We ran r2SCAN on the N interstitial at the coincidence-lattice interface between Si-terminated CoSi$_2$(111) and Ru(0001) (most stable site, solute coverage 1 per 0.86 nm², surface-cell ratio 7:13, rotation angle 5.2°, Ru strain 2% and 2%) (remark: an idealized interface, with no sites tried inside the Ru) and found that its d$_{min}$(N-Ru) at the N solute is 1.95 Å, its Bader charge of the N solute is -1.10 e and its Voronoi cell volume of the N solute is 8.5 Å3.
When N impurity at the (11$\bar{2}$4) symmetric tilt boundary with [1$\bar{1}$00] tilt axis in hexagonal close-packed Ru (lowest-energy site, one solute atom per 0.65 nm²) is calculated with r2SCAN, the d$_{min}$(N-Ru) at the N solute is 1.90 Å, the Bader charge of the N solute is -1.02 e and the Voronoi cell volume of the N solute is 10.3 Å3.